Q: What does DFT-r2SCAN give for a neutral indium monovacancy (V(In)) in Pt3In4 (space group #166) (under indium-rich conditions)?
A: The defect formation energy is 1.5 eV.

Q: What does DFT-r2SCAN give for a neutral selenium monovacancy (V(Se)) in Tl2SiSe3 (space group #2) (under selenium-rich conditions)?
A: The defect formation energy is 1.9 eV.

Task: estimate the DFT-r2SCAN result for a neutral O vacancy in tetragonal SrSnO3 (space group I4/mcm) (O-rich).
Answer: defect formation energy 4.6 eV

Task: estimate the DFT-r2SCAN result for a neutral indium monovacancy (V(In)) in CeIrIn2 (space group #63) (under indium-rich conditions).
Answer: defect formation energy 1.7 eV